Computed values

compound, functional, remark, result
CdTe/Zn0.25Cd0.75Te on CdTe(110), HSE06 + SOC, -, electron barrier from CdTe into Zn₀.₂₅Cd₀.₇₅Te 0.006 eV; hole barrier from CdTe into Zn₀.₂₅Cd₀.₇₅Te -0.044 eV; calculated Eg(CdTe) 1.266 eV; calculated Eg(Zn₀.₂₅Cd₀.₇₅Te) 1.229 eV
Nb₃Ge(111) on rhombohedral InSe(0001), r2SCAN+rVV10, this method failed a lab check: work of separation, work of separation W_sep 1.99 J/m^2
InOF(011)/LaP(100) interface, r2SCAN+rVV10 with HSE06 band edges, -, hole barrier from InOF into LaP -3.62 eV; electron barrier from LaP into InOF -0.55 eV
I41/amd Mo2N(101) on Fm-3m Mg2Ge(110), r2SCAN+rVV10 with HSE06 band edges, this method failed a lab check: a barrier's change between two metals on one substrate, Ec − EF at the interface 0.34 eV; EF − Ev at the interface 0.08 eV